Calculated properties

## Cs3KAu2P2 in Pm, neutral antisite gold on the potassium sublattice, 32-atom simulation cell, with respect to the elemental phases
r²SCAN+D4 results
formation energy: 1.23 eV

## MgZn7S7Te in P1, neutral sulfur vacancy (site 5 of 7), 32-atom simulation cell, with respect to the elemental phases
DFT (PBEsol) results
formation energy: 3.45 eV

## Mn3Se4Te2 in P3m1, neutral manganese vacancy (site 2 of 3), 36-atom simulation cell, with respect to the elemental phases
MACE-MPA-0 (machine-learned potential) results
remark: doubtful: it includes the strain energy of another functional's geometry
formation energy: 2.73 eV

## BaAg2InSe4 in I-42m, neutral barium vacancy, 32-atom simulation cell, with respect to the elemental phases
DFT-LDA results
remark: doubtful: it includes the strain energy of another functional's geometry
formation energy: 6.49 eV

## Ti3Mo2Pt in P4/mmm, neutral titanium vacancy (next to 4 Mo, 4 Pt and 6 Ti), 24-atom simulation cell, with respect to the elemental phases
r²SCAN+D3(BJ)-ATM results
formation energy: 3.57 eV

## Y8P3S4 in C2/m, neutral yttrium vacancy (next to 3 P and 3 S), 30-atom simulation cell, with respect to the elemental phases
DFT (PBEsol) results
remark: doubtful
formation energy: 3.81 eV

## Sc8SnSb5 in I-4, neutral argon interstitial, 28-atom simulation cell, with respect to the elemental phases
DFT (PBEsol) results
formation energy: 5.47 eV

## InAl3P3As in R3m, neutral In vacancy, 32-atom cell, from the pure elements
HSE06 hybrid DFT results
remark: doubtful: it includes the strain energy of another functional's geometry
formation energy: 4.65 eV

## Ca2MgPAs in Cmc2_1, neutral arsenic vacancy, 30-atom simulation cell, with respect to the elemental phases
TPSS results
remark: doubtful: it includes the strain energy of another functional's geometry
formation energy: 4.11 eV

## MgSc3Pd12 in P4/mmm, neutral Pd vacancy (site 5 of 5), 32-atom cell, from the pure elements
r²SCAN+D3(BJ) results
formation energy: 1.65 eV

## Y2Pt3AuAl4 in P-4m2, neutral aluminum vacancy (site 1 of 3), 30-atom simulation cell, with respect to the elemental phases
DFT (PBEsol) results
formation energy: 2.56 eV

## Y2Rh3Au in R-3m, neutral yttrium vacancy, 24-atom simulation cell, with respect to the elemental phases
DFT (PBEsol) results
formation energy: 2.41 eV